Computed values

- kesterite Cu₂S₄SnZn: r2SCAN with spin–orbit coupling (remark: The undoped crystal's own electrons and holes change the coefficient by 10 μV/K or more up to 10¹⁸ per cm³ at 600 K and up to 10¹⁹ at 900 K, and the second set's often at heavier doping and lower temperature too. Those values, of which some even have their sign reversed, hang on the gap, and on giving electrons and holes the same relaxation time. r2SCAN usually makes a gap too narrow. HSE06 gives these bands a gap of 1.32 eV) undoped conductivity over relaxation time (300 K) 0.00015 ×10¹⁸ per Ω m s, undoped conductivity over relaxation time (600 K) 0.047 ×10¹⁸ per Ω m s, undoped conductivity over relaxation time (900 K) 0.39 ×10¹⁸ per Ω m s
- Bi₂O₂Sr₅ (P4/mmm, no. 123): r2SCAN+rVV10 (remark: without LO-TO splitting) highest zone-center phonon frequency 398 cm⁻¹
- Li₈Pb₃ (R3̄m, no. 166): PBEsol with spin–orbit coupling resistivity at 300 K (a) 21 μΩ cm, resistivity at 300 K (c) 53 μΩ cm
- α″-Fe₈N: PBEsol electron phonon coupling lambda (carriers by spin, minority) 0.58, transport electron phonon coupling (carriers by spin, minority) 0.56
- CsGdSe₃Zn (Cmcm, no. 63): r2SCAN+rVV10 nearest neighbours (Zn–Se) 2.43 Å, nearest neighbours (Gd–Se) 2.88 Å, nearest neighbours (Cs–Se) 3.61 Å
- palladinite (OPd): r²SCAN vibrational free energy (50 K) 65 meV/atom, vibrational free energy (100 K) 63 meV/atom, vibrational free energy (200 K) 54 meV/atom, vibrational free energy (298 K) 37 meV/atom, vibrational free energy (600 K) -52 meV/atom, vibrational free energy (1000 K) -225 meV/atom
- AgAsO₂ (C2, no. 5): r²SCAN (remark: signs depend on the cell's orientation) piezoelectric strain coefficient (d34) -1.2 pC/N, piezoelectric strain coefficient (d36) -0.3 pC/N
- Er₃NdS₆ (P2₁/m, no. 11): r²SCAN mean on site force constant (Nd) 119 N/m, mean on site force constant (Er) 140 N/m, mean on site force constant (S) 113 N/m